When triclinic C$_{20}$H$_{13}$Br$_{2}$N (P$\bar{1}$, #2) is calculated with r2SCAN+D4, the theoretical band-gap energy is 3.1 eV.

We ran rSCAN on rhombohedral Mo$_{4}$Se$_{3}$ (R$\bar{3}$m, #166) and found that its theoretical band-gap energy is 0.0 eV.

We ran rSCAN on hcp Kr (at 1.5 GPa) and found that its theoretical band-gap energy is 8.1 eV. Experimentally, Kr (solid, Fm-3m) at ambient pressure has a band gap of 11.6 eV (single crystal).

We ran HSE06 on Pb6CdSe7 (I4/mmm) and found that its theoretical band-gap energy is 1.0 eV.

When monoclinic GaSCl (P2$_{1}$/m, #11) is calculated with RS-DDH, the theoretical band-gap energy is 4.9 eV.

We ran HSE06 on monoclinic KCN (Cc, #9) (at 1 GPa) and found that its theoretical band-gap energy is 6.8 eV.

We ran r2SCAN on Cd8Mg2SeSTe8 (P1) (at a pressure of 3 GPa) and found that its theoretical band-gap energy is 1.5 eV.

We ran r2SCAN on hexagonal ZrCuLa$_{3}$S$_{7}$ (P6$_{3}$, #173) (-2.4% biaxial strain in the (10-10) plane) and found that its theoretical band-gap energy is 2.1 eV.

When MgAg2SiTe3S (No. 1) is calculated with HSE06, the theoretical band-gap energy is 2.0 eV.

We ran B1WC on orthorhombic Rb$_{2}$KCs$_{3}$O$_{6}$ (Imm2, #44) and found that its theoretical band-gap energy is 3.3 eV.

We ran PBEsol on orthorhombic Ge$_{3}$Si$_{6}$C (Imm2, #44) (on the lattice of Sn3Si6C) and found that its theoretical band-gap energy is 0.0 eV.

When delta-Ni$_{2}$Si (+2% uniaxial strain along [010], other dimensions held) is calculated with r2SCAN+rVV10, the theoretical band-gap energy is 0.0 eV. In the lab, unstrained Ni2Si (Pnma) shows a band gap of 0 eV (metallic, no gap).

We ran HSE06@PBE on cubic AlLaO$_{3}$ (-1% biaxial strain in the (001) plane) and found that its theoretical band-gap energy is 4.9 eV. Experiment gives unstrained AlLaO3 (perovskite) a band gap of 5.6 eV (d-state bandgap).

We ran WC on orthorhombic AgCNSe (Pnnm, #58) (-2.4% biaxial strain in the (010) plane) and found that its theoretical band-gap energy is 2.2 eV.

We ran HSE06 on HgTe (P63/mmc) (at 2 GPa) (remark: doubtful: it relaxed to a cell whose proportions differ from the given one's by over 8%) and found that its theoretical band-gap energy is 0.0 eV. As measured, HgTe (phase not stated) at ambient pressure has a band gap of 0.0 eV (zero-gap material).

When monoclinic NiPd$_{2}$CoSi$_{4}$ (Pm, #6) is calculated with r2SCAN, the theoretical band-gap energy is 0.0 eV.

When trigonal Zn$_{2}$Ga$_{2}$O$_{5}$ (P$\bar{3}$m1, #164) is calculated with RS-DDH, the theoretical band-gap energy is 3.8 eV.

We ran HISS+SOC on CoAgBi6 (R-3) (on the lattice of CoAgSn6) and found that its theoretical band-gap energy is 0.0 eV.

We ran M06-SX on Na2CO3 (P63/mmc) (-1.5% biaxial strain in the (0001) plane, other dimensions held) and found that its theoretical band-gap energy is 5.3 eV.

We ran PBEsol on Ta4Os2NiPdSn4 (I-4) and found that its theoretical band-gap energy is 0.5 eV.

When triclinic C$_{26}$H$_{18}$Se$_{2}$ (P$\bar{1}$, #2) (at 4 GPa) is calculated with LDA, the theoretical band-gap energy is 1.7 eV.

We ran evGW0@r2SCAN on triclinic C$_{7}$H$_{3}$ClN$_{2}$O$_{2}$ (P$\bar{1}$, #2) (at 1.5 GPa) and found that its theoretical band-gap energy is 5.9 eV.

We ran r2SCAN-L on trigonal Pt$_{2}$MoSe$_{5}$Te (P3m1, #156) and found that its theoretical band-gap energy is 0.0 eV.

When RbBaRhF6 (F-43m) is calculated with HSE06, the theoretical band-gap energy is 4.7 eV.